Task: estimate the PBEsol on HSE06 geometries result for Mg on Si's site in 3C-SiC (F-43m) (3C polytype, charge 0, spin 1, about C3v symmetry).
Answer: net spin on all the C atoms 1.78 electrons, net spin on all the Mg atoms 0.09 electrons and net spin on all the Si atoms 0.13 electrons